The (111) surface of HfMoBe4 (F-43m) (slab: large) was studied in RPBE, where its H adsorption energy (RPBE) equals -0.87 eV, its S adsorption energy (RPBE) equals -3.01 eV and its RPBE adsorption energy of H relative to that of S equals 2.14 eV.
A dilute Zr solute in Hf3Co (Cmcm) was studied in DFT-r2SCAN, where its solution energy of Zr relative to its pure element equals 0.04 eV, its enthalpy of solution of Zr at saturation equals 0.09 eV and its volume change per Zr solute atom equals 1.0 Å³.
Pb$_{2}$Y$_{2}$O$_{7}$ (Fd-3m) was studied in DFT-r2SCAN, where its V/N equals 13.8 Å3/atom.
Within r2SCAN+rVV10, Cs$_{3}$CoBr$_{5}$ (I4/mcm) is found to have a density of 4.21 g cm⁻³, a signed distance to the hull of all other phases (positive above) of -1 meV/atom and a cohesive energy of 3.26 eV atom⁻¹.
Ge$_{4}$(CO$_{3}$)Cl$_{6}$·H$_{2}$O (P2$_{1}$/m) was studied in r2SCAN+rVV10, where its V/N equals 17.6 Å3/atom.
Within DFT-HSE06, Mg14CdZnO16 (P4/mmm) is found to have a total magnetic moment per atom of 0.00 μB per atom.
Within DFT-PBEsol, U$_{5}$O$_{4}$S$_{5}$ (I4/mmm) is found to have a V/N of 16.9 Å3/atom.
calcium ferrite-type CaAl$_{2}$O$_{4}$ was studied in DFT-HSE06, where its computed energy gap equals 6.75 eV.